Computed values

When a pair made of Hf-site Ga and an interstitial H atom in ordered Hf0.5Zr0.5O2 (Pc, No. 7) (polar orthorhombic phase, Hf and Zr in alternate (001) planes, charge +1, spin 1/2, about C1 symmetry, nucleus: O with 2 Hf at 2.10 to 2.18 Å, 1 Zr at 2.25 Å and 1 O at 2.27 Å, 2.27 Å from the atom with the most spin) is calculated with DD-PBE0 on HSE06 geometries (remark: a lower, rearranged state exists), the isotropic ¹⁷O HFCC is -54.1 MHz, the ¹⁷O anisotropic HFCC A_aniso (A∥ = A_iso + 2A_aniso) is -62.3 MHz, the ¹⁷O quadrupole coupling constant is -5.28 MHz and the integrated spin magnetization in the atom's Voronoi volume is 0.383 electrons. When V_As near the interface of Al2O3 with cation-terminated In0.5Ga0.5As(001) (4.9 Å into the In0.5Ga0.5As from interface 1, the upper cation-terminated (001) face of In0.5Ga0.5As against Al2O3, at a site bonded to 2 Ga + 2 In) is calculated with HSE06 (remark: one site in one model), the total spin magnetization in charge state -1 is 0.00 Bohr magnetons and the shortest Ga–In separation across the vacancy, charge state -1 is 2.80 Å. We ran r²SCAN on an O atom (bonded to 1 Ga and 3 Zn; 3.50 Å from the defect) at interstitial H (charge -1; as a hydroxyl; nearest metals Zn at 2.2 Å, Zn at 2.3 Å, Zn at 2.3 Å, Zn at 2.4 Å and Zn at 2.5 Å) in amorphous gallium-zinc oxide (1:5 Ga:Zn) (remark: such values missed their lab check; a learned potential made the glass; it may ionize in a larger cell; metals trap two of the electrons, and in HSE06 such forms are almost never as stable as charge +1) and found that its oxygen-17 quadrupolar coupling C_Q is -2.45 MHz and its η (EFG) is 0.69. We ran optB86b-vdW on r2SCAN geometries on Y migration by the vacancy mechanism in TaC (Fm-3m) (on Ta's site, paired with a vacancy of Ta) (remark: not checked against measurements; activation energies built on it missed their lab check) and found that its barrier to long-range 3D migration is 5.45 eV and its maximum saddle-point energy of the dopant-moving jumps, with the lowest dopant–vacancy pair as zero is 4.82 eV.